DFT results

single interstitial Ru atom in a-Hf2Si2O5N2, charge +2, Fermi level at mid-gap, mean over cells' lowest sites by r2SCAN+rVV10 on r2SCAN geometries (remark: not checked against measurements; a learned potential made the glass) → solution energy (against bulk Ru) 2.96 eV, solution energy (against a free Ru atom) -3.71 eV
Ti3SiC2 in P63/mmc, interstitial Ru by r²SCAN (remark: not checked against measurements) → solution energy (against bulk Ru) 0.50 eV
one Co atom incorporated in the a-SiC:H network with 42% H, charge 0, mean over cells' lowest sites by r2SCAN+rVV10 on r2SCAN geometries (remark: not checked against measurements; the glass is a bond-switching model; the glass settled further in some cells) → solution energy (against bulk Co) 1.43 eV, solution energy (against a free Co atom) -3.46 eV
BPSG (Si28B6P4O75 model, Si:B:P = 14:3:2), one Cl2 molecule, at one cell's lowest site, centred 2.73 Å from the nearest atom of the undisturbed glass, closest contact Cl to O 2.93 Å by r2SCAN on r2SCAN+rVV10 geometries (remark: not checked against measurements; the glass is a bond-switching model) → solution energy (from the free gas, negative if bound) 0.01 eV
an extra Y atom in amorphous Si4O5N2, charge +2, Fermi level at mid-gap, mean over cells' lowest sites by HSE06 on r2SCAN geometries (remark: not checked against measurements; a learned potential made the glass) → solution energy (against a free Y atom) -4.47 eV
CoSi2 in Fm-3m, Al on Co's site by r²SCAN (remark: not checked against measurements) → solution energy (against bulk Al and bulk Co) 2.26 eV
an extra Co atom in amorphous CaMgSi2O6, charge -1, Fermi level at mid-gap, mean over cells' lowest sites by DD-PBE0 on r2SCAN geometries (remark: not checked against measurements; a learned potential made the glass) → solution energy (against a free Co atom) 1.36 eV
an extra Ru atom in hydrogenated amorphous carbon (a-C:H) with 36% H, charge +2, Fermi level at mid-gap, mean over cells' lowest sites by DD-PBE0 on r2SCAN geometries (remark: not checked against measurements; the glass is a bond-switching model) → solution energy (against a free Ru atom) 0.22 eV
Au in Fm-3m, cubic, O bound to a monovacancy, O next to 3 Au, including the vacancy's formation, O taken from O2 gas by r²SCAN (remark: not checked against measurements) → solution energy (without zero-point energy) 1.23 eV, solution energy (with zero-point energy) 1.24 eV
an extra Ga atom in amorphous Si3N4, charge 0, mean over cells' lowest sites by r²SCAN (remark: not checked against measurements; a learned potential made the glass; the guest binds to a flaw of the glass in some cells; charge or spin leaves the guest in some cells) → solution energy (against bulk Ga) 1.59 eV, solution energy (against a free Ga atom) -1.25 eV
W2C in P-31m, Ru on C's site, the lowest of the inequivalent sites by RPBE on r2SCAN geometries (remark: not checked against measurements) → solution energy (against bulk Ru and diamond) 4.43 eV
Al3Sc in Pm-3m, W on Sc's site, rich limits set by the pure elements or spontaneous vacancies, ignoring other compounds by r²SCAN (remark: not checked against measurements) → solution energy (Al-rich, W from bulk W) 0.37 eV, solution energy (Sc-rich, W from bulk W) 2.33 eV
single interstitial Sc atom in a-InGaZnO4, charge +3, Fermi level at mid-gap, mean over cells' lowest sites by DD-PBE0 on r2SCAN geometries (remark: not checked against measurements; a learned potential made the glass) → solution energy (against a free Sc atom) -12.31 eV
tungsten nitride WN in Pm-3m, cubic, V_W–H complex, H next to 3 W, host N displaced off the lattice sites, including the vacancy's formation, H taken from H2 gas, removed W referred to the pure element by r²SCAN (remark: not checked against measurements) → solution energy (without zero-point energy) 3.40 eV, solution energy (with zero-point energy) 3.45 eV
titanium boride TiB2 in P6/mmm, hexagonal, Al in an interstitial position (Al_i) by r²SCAN (remark: not checked against measurements; may not be converged with the cell's size; it pushes an atom of B off its site) → solution energy (against bulk Al) 9.58 eV
OSG network (SiCOH) of composition Si30C10O55H30 with a third as many CH3 groups as silicon atoms, one CH4 molecule, at one cell's lowest site, centred 2.52 Å from the nearest atom of the undisturbed glass, closest contact H to H 2.38 Å by rev-vdW-DF2 on r2SCAN+rVV10 geometries (remark: not checked against measurements; the glass is a bond-switching model) → solution energy (from the free gas, negative if bound) -0.27 eV
single interstitial Li atom in a-InGaZnO4, charge +1, Fermi level at mid-gap, mean over cells' lowest sites by DD-PBE0 on r2SCAN geometries (remark: not checked against measurements; a learned potential made the glass) → solution energy (against a free Li atom) -5.25 eV
extra indium atom in porous organosilicate glass (SiCOH) with a 2:3 methyl-to-Si ratio, charge +2, Fermi level at mid-gap, mean over cells' lowest sites by HSE06 on r2SCAN geometries (remark: not checked against measurements; the glass is a bond-switching model) → solution energy (against a free In atom) 1.95 eV
amorphous SiOₓ (x = 1.5) containing one interstitial La atom, charge +2, Fermi level at mid-gap, mean over cells' lowest sites by DD-PBE0 on r2SCAN geometries (remark: not checked against measurements; the glass is a bond-switching model; the glass settled further in some cells) → solution energy (against a free La atom) -2.91 eV
an extra Pt atom in amorphous WN, relaxed from the largest voids, mean over sites by RPBE on r2SCAN geometries (remark: not checked against measurements; a learned potential made the glass; the glass settled further at some sites) → solution energy (against bulk Pt) 0.91 eV
single interstitial Mo atom in a-Nb2O5, charge +6, Fermi level at mid-gap, mean over cells' lowest sites by r2SCAN+rVV10 on r2SCAN geometries (remark: not checked against measurements; a learned potential made the glass) → solution energy (against bulk Mo) -5.19 eV, solution energy (against a free Mo atom) -11.18 eV
Ti-Al compound TiAl3 in I4/mmm, tetragonal, substitutional Zn impurity at the Ti site (Zn_Ti) by optB86b-vdW on r2SCAN geometries (remark: not checked against measurements) → solution energy (against bulk Zn and bulk Ti) 2.32 eV
Ni-Al compound NiAl in Pm-3m, cubic, substitutional Hf impurity at the Ni site (Hf_Ni), rich limits set by the pure elements or spontaneous vacancies, ignoring other compounds by PBEsol on r2SCAN geometries (remark: not checked against measurements) → solution energy (Ni-rich, Hf from bulk Hf) 2.83 eV, solution energy (Al-rich, Hf from bulk Hf) 1.71 eV
single interstitial Cu atom in a-TiO2, charge +1, Fermi level at mid-gap, mean over cells' lowest sites by r2SCAN+rVV10 on r2SCAN geometries (remark: not checked against measurements; a learned potential made the glass) → solution energy (against bulk Cu) -0.56 eV, solution energy (against a free Cu atom) -4.70 eV